Q: What does DFT-PBEsol give for tetragonal RuIrTiGe in #119?
A: The N(E) within ~0.2 eV of EF is 0.310 states/eV per atom and the ⟨vF⟩ is 5.881 10⁵ m/s.